Computed values

[rev-vdW-DF2] bare NiAl(110), ordered monolayer of the sulfonic acid C6H6O3S (R-SO3H → RSO3* + ½ H2, R = phenyl) (remark: not checked against measurements; a small difference, which magnifies errors): reaction energy per added molecule (on going from 3.46 to 4.33 per nm², negative if favourable) = -0.8 eV
[BEEF-vdW on rev-vdW-DF2 geometries] clean Ir(111), ordered monolayer of the alcohol C18H38O (R-OH → RO* + ½ H2, R = octadecyl) (remark: not checked against measurements; a thicker slab probably binds a little more strongly; a small difference, which magnifies errors): reaction energy per added molecule (on going from 3.93 to 4.49 per nm², negative if favourable) = -0.3 eV, reaction energy per added molecule (on going from 4.49 to 5.24 per nm², negative if favourable) = -3.1 eV
[rev-vdW-DF2] clean wurtzite ZnO(10-10) slab, ordered monolayer of the thiol C11H24S (R-SH → RS* + H*, R = undecyl, H* on a surface anion) (remark: not checked against measurements; a small difference, which magnifies errors): reaction energy per added molecule (on going from 2.98 to 3.98 per nm², negative if favourable) = -2.5 eV, reaction energy per added molecule (on going from 3.98 to 4.47 per nm², negative if favourable) = -1.8 eV
[r2SCAN+rVV10 on rev-vdW-DF2 geometries] uncoated rutile-phase SnO2(110), ordered monolayer of the carboxylic acid C12H24O3 (R-COOH → RCOO* + H*, R = 11-hydroxyundecyl, H* on a surface anion) (remark: not checked against measurements; sensitive to the slab's thickness; a small difference, which magnifies errors): reaction energy per added molecule (on going from 2.33 to 3.11 per nm², negative if favourable) = -2.9 eV
[BEEF-vdW on rev-vdW-DF2 geometries] pristine ZrN(100), ordered monolayer of the carboxylic acid C7H6O2 (R-COOH → RCOO* + ½ H2, R = phenyl) (remark: not checked against measurements; a small difference, which magnifies errors): reaction energy per added molecule (on going from 3.18 to 3.82 per nm², negative if favourable) = -3.6 eV, reaction energy per added molecule (on going from 3.82 to 4.77 per nm², negative if favourable) = -3.0 eV
[optB88-vdW on rev-vdW-DF2 geometries] clean (001) surface of monoclinic WO3, ordered monolayer of the phosphonic acid C6H2F5O3P (R-PO(OH)2 → RPO3H* + H*, R = pentafluorophenyl, H* on a surface anion) (remark: not checked against measurements; a small difference, which magnifies errors; at one density or more, protons moved, so the layer isn't quite the equation's product): reaction energy per added molecule (on going from 1.84 to 3.69 per nm², negative if favourable) = -2.7 eV
[r2SCAN+rVV10 on rev-vdW-DF2 geometries] bare AlN(10-10), ordered monolayer of the phosphonic acid C11H25O4P (R-PO(OH)2 → RPO3H* + H*, R = 11-hydroxyundecyl, H* on a surface anion) (remark: not checked against measurements; a small difference, which magnifies errors; at one density or more, protons moved, so the layer isn't quite the equation's product; at one density or more, the molecules pull a cation off the surface, and may etch it): reaction energy per added molecule (on going from 3.24 to 4.32 per nm², negative if favourable) = -4.2 eV
[optB88-vdW on rev-vdW-DF2 geometries] bare Pd(111), ordered monolayer of the amine C12H27N (R-NH2 → RNH2*, R = dodecyl) (remark: not checked against measurements; r2SCAN+rVV10's magnetism here may be an artefact; a small difference, which magnifies errors): reaction energy per added molecule (on going from 3.81 to 4.36 per nm², negative if favourable) = -1.3 eV, reaction energy per added molecule (on going from 4.36 to 5.09 per nm², negative if favourable) = -1.5 eV
[optB88-vdW on rev-vdW-DF2 geometries] clean W(110), ordered monolayer of the sulfonic acid C18H38O3S (R-SO3H → RSO3* + ½ H2, R = octadecyl) (remark: not checked against measurements; a small difference, which magnifies errors): reaction energy per added molecule (on going from 3.54 to 4.04 per nm², negative if favourable) = -4.6 eV, reaction energy per added molecule (on going from 4.04 to 4.72 per nm², negative if favourable) = -5.6 eV
[r2SCAN+rVV10 on rev-vdW-DF2 geometries] pristine RuAl(110), ordered monolayer of the carboxylic acid C8H8O2 (R-COOH → RCOO* + ½ H2, R = benzyl) (remark: not checked against measurements; r2SCAN+rVV10's magnetism here may be an artefact; a small difference, which magnifies errors; at one density or more, a ring has leant over, and binds through its carbons): reaction energy per added molecule (on going from 3.19 to 3.99 per nm², negative if favourable) = -0.6 eV
[BEEF-vdW on rev-vdW-DF2 geometries] bare CoSi2(111), ending in a Si-Co-Si trilayer, ordered monolayer of the thiol C8H18S (R-SH → RS* + ½ H2, R = octyl) (remark: not checked against measurements; a small difference, which magnifies errors): reaction energy per added molecule (on going from 3.28 to 4.10 per nm², negative if favourable) = -1.1 eV, reaction energy per added molecule (on going from 4.10 to 5.47 per nm², negative if favourable) = 2.3 eV
[rev-vdW-DF2] uncoated rutile-phase GeO2(110), ordered monolayer of the phosphonic acid C4H11O3P (R-PO(OH)2 → RPO3H* + H*, R = butyl, H* on a surface anion) (remark: not checked against measurements; sensitive to the slab's thickness; a small difference, which magnifies errors; at one density or more, not every molecule is bonded to the surface; at one density or more, protons moved, so the layer isn't quite the equation's product; at one density or more, a proton has passed between the heads, so the equation gives their average form): reaction energy per added molecule (on going from 3.74 to 4.20 per nm², negative if favourable) = -1.5 eV
[BEEF-vdW on rev-vdW-DF2 geometries] bare Cu(110), ordered monolayer of the carboxylic acid C5H10O2 (R-COOH → RCOO* + ½ H2, R = butyl) (remark: not checked against measurements; a thicker slab binds a little more weakly; a small difference, which magnifies errors): reaction energy per added molecule (on going from 3.72 to 4.46 per nm², negative if favourable) = -1.3 eV, reaction energy per added molecule (on going from 4.46 to 5.58 per nm², negative if favourable) = 0.0 eV
[r2SCAN+rVV10 on rev-vdW-DF2 geometries] bare (001) facet of the β polymorph of Mo2N, ordered monolayer of the carboxylic acid C19H38O2 (R-COOH → RCOO* + ½ H2, R = octadecyl) (remark: not checked against measurements; r2SCAN+rVV10's magnetism here may be an artefact; the uncoated surface has a lower, rebuilt form; a small difference, which magnifies errors): reaction energy per added molecule (on going from 3.69 to 5.54 per nm², negative if favourable) = -4.2 eV
[BEEF-vdW on rev-vdW-DF2 geometries] pristine TiN(100), ordered monolayer of the alcohol C4H10O (R-OH → RO* + ½ H2, R = butyl) (remark: not checked against measurements; a small difference, which magnifies errors): reaction energy per added molecule (on going from 3.20 to 3.74 per nm², negative if favourable) = -1.2 eV, reaction energy per added molecule (on going from 3.74 to 4.48 per nm², negative if favourable) = -1.4 eV
[r2SCAN+rVV10 on rev-vdW-DF2 geometries] clean Nb(110), ordered monolayer of the thiol C18H38S (R-SH → RS* + ½ H2, R = octadecyl) (remark: not checked against measurements; a small difference, which magnifies errors): reaction energy per added molecule (on going from 3.72 to 4.34 per nm², negative if favourable) = -4.5 eV, reaction energy per added molecule (on going from 4.34 to 5.21 per nm², negative if favourable) = -3.4 eV
[rev-vdW-DF2] clean Pt(111), ordered monolayer of the carboxylic acid C13H26O2 (R-COOH → RCOO* + ½ H2, R = dodecyl) (remark: not checked against measurements; a small difference, which magnifies errors): reaction energy per added molecule (on going from 3.75 to 4.28 per nm², negative if favourable) = -1.3 eV, reaction energy per added molecule (on going from 4.28 to 5.00 per nm², negative if favourable) = -0.7 eV
[r2SCAN+rVV10 on rev-vdW-DF2 geometries] clean Re(0001), ordered monolayer of the phosphonic acid C6H7O3P (R-PO(OH)2 → RPO3H* + ½ H2, R = phenyl) (remark: not checked against measurements; a small difference, which magnifies errors): reaction energy per added molecule (on going from 3.81 to 4.36 per nm², negative if favourable) = -3.4 eV, reaction energy per added molecule (on going from 4.36 to 5.08 per nm², negative if favourable) = -3.7 eV
[r2SCAN+rVV10 on rev-vdW-DF2 geometries] pristine GaN(10-10), ordered monolayer of the sulfonic acid C4H10O3S (R-SO3H → RSO3* + H*, R = butyl, H* on a surface anion) (remark: not checked against measurements; a small difference, which magnifies errors): reaction energy per added molecule (on going from 2.43 to 3.04 per nm², negative if favourable) = -4.8 eV, reaction energy per added molecule (on going from 3.04 to 4.06 per nm², negative if favourable) = -2.6 eV
[optB88-vdW on rev-vdW-DF2 geometries] clean (001) surface of monoclinic HfO2, ordered monolayer of the carboxylic acid C8H8O2 (R-COOH → RCOO* + H*, R = benzyl, H* on a surface anion) (remark: not checked against measurements; the surface may rebuild to a lower form; a small difference, which magnifies errors; at one density or more, includes a rearrangement of the surface): reaction energy per added molecule (on going from 2.53 to 3.79 per nm², negative if favourable) = -2.6 eV
[rev-vdW-DF2] clean Rh(111), ordered monolayer of the phosphonic acid C18H39O3P (R-PO(OH)2 → RPO3H* + ½ H2, R = octadecyl) (remark: not checked against measurements; a small difference, which magnifies errors): reaction energy per added molecule (on going from 3.22 to 4.02 per nm², negative if favourable) = -3.5 eV, reaction energy per added molecule (on going from 4.02 to 4.60 per nm², negative if favourable) = -2.9 eV
[BEEF-vdW on rev-vdW-DF2 geometries] clean Al(111), ordered monolayer of the amine C12H27N (R-NH2 → RNH2*, R = dodecyl) (remark: not checked against measurements; a thicker slab binds a little more weakly; a small difference, which magnifies errors): reaction energy per added molecule (on going from 3.63 to 4.15 per nm², negative if favourable) = 1.5 eV, reaction energy per added molecule (on going from 4.15 to 4.84 per nm², negative if favourable) = -1.5 eV